Simulation summary

trigonal Be₂H₂Th [P3̄m1] by phonons alone in r2SCAN, at 300 K => mean free path of electrons at 300 K in r2SCAN 33.2 nm
rhombohedral Bi₂Pb₂RaSb₂ [R3̄m] by r2SCAN+rVV10 => magnetic moment 0.00 μB/atom